Calculated properties

At the HSE06 on r²SCAN geometries level, an O atom (bonded to 2 In and 2 Zn; 2.81 Å from the defect) at an O vacancy (charge +2; the missing O was bonded to 1 In, 1 Ga and 1 Zn; nearest metals Ga at 2.1 Å, In at 2.4 Å, Zn at 2.4 Å, Zn at 2.8 Å and In at 3.2 Å) in low-density amorphous InGaZnO4 (5.24 g/cm³) (remark: such values missed their lab check; a learned potential made the glass) shows a nuclear quadrupole coupling constant C_Q of ¹⁷O of 3.22 MHz.
At the LAK on r²SCAN geometries level, an O atom (bonded to 3 In and 1 Zn; 2.93 Å from the defect) at an O vacancy holding one H (charge -1; as H on metal; the missing O was bonded to 2 In and 1 Ga; nearest metals Ga at 1.9 Å, In at 2.2 Å, In at 2.5 Å, In at 3.5 Å and In at 3.7 Å) in amorphous In-Ga-Zn oxide (In:Ga:Zn = 3:1:1) (remark: such values missed their lab check; a learned potential made the glass; it may ionize in a larger cell; metals trap two of the electrons, and in HSE06 such forms are almost never as stable as charge +1) shows a nuclear quadrupole coupling constant C_Q of ¹⁷O of 3.14 MHz.
At the LAK on r²SCAN geometries level, an O atom (bonded to 2 In and 2 Ga; 2.94 Å from the defect) at interstitial H (charge -1; as H on metal; nearest metals Zn at 1.8 Å, In at 1.9 Å, Zn at 2.5 Å, In at 2.7 Å and Ga at 3.3 Å) in amorphous In-Ga-Zn-O (In:Ga:Zn = 3:1:2) (remark: such values missed their lab check; a learned potential made the glass; usually not the lowest form at this charge; includes a lasting rearrangement of the glass) shows a nuclear quadrupole coupling constant C_Q of ¹⁷O of -2.22 MHz.